We ran PBEsol on r2SCAN+rVV10 geometries on a free-standing (011) film of 8 cation layers cut from polar orthorhombic (Pca21) ZrO2 (polar axis c, with 5 H2O taken up on each face per 38 Å² cell) (remark: not checked against measurements) and found that its energy of the uncleaved crystal above the bulk monoclinic phase (space group P21/c) is 52.3 meV per cation. We ran r2SCAN+rVV10 on a free-standing (110) film of 4 cation layers cut from tetragonal (P42/nmc) HfO2 (indexed on a 3.6 × 3.6 × 5.2 Å cell, bare, held to its symmetry) (remark: not checked against measurements) and found that its energy of the uncleaved crystal above the bulk monoclinic phase (space group P21/c) is 127.8 meV per cation. When a free-standing Hf₀.₅Zr₀.₅O₂ slab (parent phase: polar orthorhombic Pca21, orientation: (011), cation layers: 8) (polar axis c, Hf and Zr in alternate planes, with 1 × (O²⁻ added on the positive face and O²⁻ taken off on the negative face) per 37 Å² cell) is calculated with r2SCAN on r2SCAN+rVV10 geometries (remark: not checked against measurements), the energy of the uncleaved crystal above the bulk monoclinic phase (space group P21/c) is 54.6 meV per cation.